First-principles data

In3Te4 (space group R-3m) by rev-vdW-DF2 => mass density 6.53 g cm⁻³, formation energy ΔEcp relative to the most competing phases -2 meV per atom, density of states at the Fermi level 0.22 per eV per atom